## clean Ir(111), ordered monolayer of the thiol C11H24OS (R-SH → RS* + ½ H2, R = 11-hydroxyundecyl), areal density 5.24 nm⁻², 1-molecule supercell
BEEF-vdW on rev-vdW-DF2 geometries results
remark: not checked against measurements
bare-surface work function Φ0: 5.72 eV

## clean Al(111), ordered monolayer of the phosphonic acid C18H39O3P (R-PO(OH)2 → RPO3* + H2, R = octadecyl), areal density 4.15 nm⁻², 2-molecule supercell
BEEF-vdW on rev-vdW-DF2 geometries results
remark: not checked against measurements
bare-surface work function Φ0: 4.27 eV

## clean Pt(111), ordered monolayer of the carboxylic acid C7H5F9O2 (R-COOH → RCOO* + ½ H2, R = 1H,1H,2H,2H-perfluorohexyl), areal density 3.75 nm⁻², 1-molecule supercell
optB88-vdW on rev-vdW-DF2 geometries results
remark: not checked against measurements; noisy by about 0.05 eV
bare-surface work function Φ0: 5.98 eV